crystal & space group & case & theory & remark & result \\
\hline
intermediate in the gas-phase exchange of ligands between MoO$_{2}$F$_{2}$ and BH$_{3}$ to give MoH(O)$_{2}$F and BH$_{2}$F & - & singlet, whose only reacting bonds are the old Mo-F and the new Mo-H, off the path & ωB97X-D3(BJ) & - & Mo–F distance (bond broken in the reaction) 1.86 Å; molybdenum-fluorine bond order from Mayer analysis for the bond that the reaction breaks 0.82; B–H distance (bond broken in the reaction) 2.90 Å; boron-hydrogen bond order from Mayer analysis for the bond that the reaction breaks 0.00; Mo–H distance (bond formed in the reaction) 1.68 Å; molybdenum-hydrogen bond order from Mayer analysis for the bond that the reaction forms 0.94 \\
a-InGaZnO$_{4}$ at a low density of 5.24 g/cm³ & - & O atom (bonded to 2 Ga and 1 Zn at 1.86 to 1.96 Å), undefected host, quenched structure no. 8 & r2SCAN & such values missed their lab check; a learned potential made the glass & ¹⁷O quadrupolar coupling constant C_Q 4.94 MHz; quadrupolar asymmetry 0.60 \\
the gas-phase ion-pair formation e⁻ + SnCpCl3 → SnCl3⁻ + Cp⁺ + e⁻ & - & - & ωB97M-V//ωB97X-D3(BJ) & not checked against measurements & thermochemical onset at 0 K 6.43 eV \\
sapphire (Al$_{2}$O$_{3}$) & - & vacancy–C defect pair (Va$_{Al}$–C$_{Al}$), charge -3, C3 symmetry, local vibrational mode: the 2nd highest of 2 & r2SCAN & its lab check passed, but had no case like this & harmonic frequency 961 cm-1; harmonic frequency with ¹³C substituted for ¹²C at the defect C atom 955 cm-1 \\
quartz (SiO$_{2}$) & P3$_{2}$21, trigonal & C–C defect pair (C$_{O}$–C$_{O}$), charge -1, spin 1/2, about C1 symmetry, nucleus: Si with 3 O at 1.62 to 1.64 Å and 1 C at 1.80 Å, 1.8 Å from the atom with the most spin & HSE06 & - & N↑ − N↓ in the atom's Voronoi cell 0.027 electrons; N$_{s}$↑ − N$_{s}$↓ in the atom's PAW sphere -0.002 electrons; PAW-sphere p spin population of the atom 0.003 electrons; d contribution to the site's PAW-sphere spin magnetisation 0.008 electrons \\
perovskite cell of 8 CaTiO$_{3}$ units with co-substitution of 2 Ca by Y and 2 Ti by Al & - & stress-free P1 structure, one SQS configuration, axes of the pseudocubic cell with a ≤ b ≤ c & PBEsol on r²SCAN+rVV10 geometries & not checked against measurements & site-averaged aa component of the O Born effective charge tensor -2.82 e; average Born effective charge of O along the b axis -2.81 e; average c-axis Born charge of oxygen -2.84 e \\
amorphous InGaZnO_x (In/Ga/Zn molar ratio 1/3/6) & - & Zn atom (bonded to 5 O at 1.94 to 2.28 Å), undefected host, quenched structure no. 2 & r²SCAN with semicore states & such values missed their lab check; a learned potential made the glass & ⁶⁷Zn quadrupole coupling constant (C_Q) 21.3 MHz \\
ZrO$_{2}$($\bar{1}$11) (monoclinic phase, bare surface) & - & etch step CCl4(g) → CCl3 (near the surface, with no covalent bond to it) + Cl (on 1 Zr), where the CCl3 is held as a cation (CCl4 breaking its C-Cl bond), A = 1.33 nm² per surface cell & HSE06-D3(BJ)//r²SCAN+rVV10 & not checked against measurements & pre-reaction adsorption energy, negative for a bound state -0.88 eV; ΔE$_{rxn}$ (separated reactants → product) 0.31 eV \\
FeB-type HfSi & Pnma, orthorhombic & - & r²SCAN + Boltzmann transport & this method missed its lab check & phonon-limited electrical resistivity along a at 373 K 24.1 uOhm cm; phonon-limited electrical resistivity along b at 373 K 22.2 uOhm cm; electrical resistivity due to phonon scattering at 373 K, current along c 24.0 uOhm cm; orientationally averaged phonon-limited resistivity at 373 K 23.4 uOhm cm \\
pristine Mo(110) & - & p-toluidine adsorbed, slab cell with a surface area of 1.12 nm² & r²SCAN+rVV10 & - & nearest-neighbor distance from the molecule's C to surface Mo 2.19 Å; nearest-neighbor distance from the molecule's N to surface Mo 2.30 Å; greatest lengthening of any carbon–carbon bond in the molecule upon adsorption 6 %; sum of the Bader net atomic charges over the adsorbed molecule -1.03 e \\
SiH$_{2}$I$_{2}$* → SiHI$_{2}$* + H* on the Si-terminated Mo$_{3}$Si(110) surface & - & - & harmonic transition-state theory on rev-vdW-DF2 & this method missed its lab check on barriers; it probably has a faster way to split & log10 k$_{fwd}$ (s⁻¹) at 200 °C 12.4; log10 k$_{fwd}$ (s⁻¹) at 300 °C 12.6; log10 k$_{fwd}$ (s⁻¹) at 400 °C 12.7; log10(k$_{rev}$/s⁻¹) at 300 °C, per site at unit coverages 10.6; log10 of the reactive sticking probability at 300 °C 0.0 \\
AuAl & P2$_{1}$/m, monoclinic & Cl incorporated on the Al sublattice, Al(2e) site, first neighbor Au at 2.59 Å, monoclinic β = 92° & PBEsol + defect scattering theory & not checked against measurements; may depend on the cell's size & direction-averaged residual resistivity per atomic percent in the dilute limit 34.1 μΩ cm per at.% \\